Computed values

At the r2SCAN meta-GGA level, Sc4PdGa12 (Im-3m) shows a density of electronic states at ε_F of 0.21 per eV per atom.
According to r2SCAN meta-GGA, LaZrNi2As2 (P-3m1) has a density of electronic states at ε_F of 0.66 per eV per atom.
According to r2SCAN meta-GGA, CoIrGe (Pnma) has a density of electronic states at ε_F of 0.49 per eV per atom.
At the r2SCAN meta-GGA level, ordered Ba0.5Sr0.5In2 (P-6m2) shows a density of electronic states at ε_F of 0.067 per eV per atom.
According to r2SCAN meta-GGA, Ce3In5 (Cmcm) has a density of electronic states at ε_F of 0.80 per eV per atom.
According to r2SCAN meta-GGA, SrLaNi4Si2 (P-6m2) has a density of electronic states at ε_F of 0.59 per eV per atom.
According to r2SCAN meta-GGA, Ca2LaCu2Al7 (R-3m) has a density of electronic states at ε_F of 0.38 per eV per atom.
At the r2SCAN meta-GGA level, Nd3Tl5 (Cmcm) shows a density of electronic states at ε_F of 0.52 per eV per atom.
According to r2SCAN meta-GGA, Mg4AuIn3 (P4/mmm) has a density of electronic states at ε_F of 0.37 per eV per atom.
According to r2SCAN meta-GGA, La2NbPt3Ge4 (P-4m2) has a density of electronic states at ε_F of 0.36 per eV per atom.
At the r2SCAN+rVV10 level, Cs2AgMnSe4 (Fddd) shows a density of electronic states at ε_F of 0.091 per eV per atom.
According to r2SCAN meta-GGA, CaFeIrC2 (Cm) has a density of electronic states at ε_F of 0.23 per eV per atom.
According to r2SCAN meta-GGA, NaVSe2F2 (P2_1) has a density of electronic states at ε_F of 0.38 per eV per atom.
At the r2SCAN meta-GGA level, Ca3Au3Si (C2/m) shows a density of electronic states at ε_F of 0.44 per eV per atom.
According to r2SCAN meta-GGA, Sr3Rh4Ga4 (I-43m) has a density of electronic states at ε_F of 0.45 per eV per atom.
According to r2SCAN meta-GGA, La5YGa6 (Cmmm) has a density of electronic states at ε_F of 0.43 per eV per atom.